At the r²SCAN+U shifted to the HSE06 gap level, Sr2FeRuO6 in C2/m shows a computed absorption onset relative to the band gap of 0.12 eV, a direct optical absorption onset E_onset at 10 μm⁻¹ of 2.92 eV, a direct optical absorption coefficient α at λ = 589 nm of 0.00 per μm and a limiting efficiency of a 0.5-micrometre-thick solar cell based on the direct absorption spectrum of 11.2 %.
According to r²SCAN shifted to the HSE06 gap with spin–orbit coupling, K₆Po₂O in P3̄m1 has a computed absorption onset relative to the band gap of 0.04 eV, a direct optical absorption onset E_onset at 10 μm⁻¹ of 2.87 eV, a direct optical absorption coefficient α at λ = 589 nm of 4.3 per μm and a limiting efficiency of a 0.5-micrometre-thick solar cell based on the direct absorption spectrum of 26.5 %.
At the r²SCAN+rVV10 shifted to the HSE06 gap level, Cs₁₀O₃Br₄ in I4/mmm shows a computed absorption onset relative to the band gap of 1.53 eV, a direct optical absorption onset E_onset at 10 μm⁻¹ of 5.60 eV, a direct optical absorption coefficient α at λ = 589 nm of 0.28 per μm and a limiting efficiency of a 0.5-micrometre-thick solar cell based on the direct absorption spectrum of 8.2 %.
At the r²SCAN shifted to the HSE06 gap level, Ba₂SrBN₃ in P4/mmm shows a computed absorption onset relative to the band gap of 0.14 eV, a direct optical absorption onset E_onset at 10 μm⁻¹ of 3.24 eV, a direct optical absorption coefficient α at λ = 589 nm of 2.1 per μm and a limiting efficiency of a 0.5-micrometre-thick solar cell based on the direct absorption spectrum of 20.5 %.
At the r²SCAN shifted to the HSE06 gap level, Cu2CoSnSe4 in I-4 shows a computed absorption onset relative to the band gap of 0.09 eV, a direct optical absorption onset E_onset at 10 μm⁻¹ of 1.53 eV, a direct optical absorption coefficient α at λ = 589 nm of 44 per μm and a limiting efficiency of a 0.5-micrometre-thick solar cell based on the direct absorption spectrum of 29.7 %.
According to r²SCAN+rVV10 shifted to the HSE06 gap, Ba₂YUS₆ in P2₁/c has a computed absorption onset relative to the band gap of 0.55 eV, a direct optical absorption onset E_onset at 10 μm⁻¹ of 3.30 eV, a direct optical absorption coefficient α at λ = 589 nm of 0.00 per μm and a limiting efficiency of a 0.5-micrometre-thick solar cell based on the direct absorption spectrum of 3.0 %.
According to r²SCAN+rVV10 shifted to the HSE06 gap, K2Sc2ZrSe6 in C2/m has a computed absorption onset relative to the band gap of 0.71 eV, a direct optical absorption onset E_onset at 10 μm⁻¹ of 2.63 eV, a direct optical absorption coefficient α at λ = 589 nm of 0.00 per μm and a limiting efficiency of a 0.5-micrometre-thick solar cell based on the direct absorption spectrum of 7.6 %.
According to r²SCAN shifted to the HSE06 gap, LaTaRh₂Sb₂ in Pmn2₁ has a computed absorption onset relative to the band gap of 0.33 eV, a direct optical absorption onset E_onset at 10 μm⁻¹ of 1.65 eV, a direct optical absorption coefficient α at λ = 589 nm of 30 per μm and a limiting efficiency of a 0.5-micrometre-thick solar cell based on the direct absorption spectrum of 21.9 %.